{"formula": "Rb3K5H8", "sg": "R-3m", "xc": "r2SCAN meta-GGA", "Eg (r2SCAN, no SOC) [eV]": 3.38}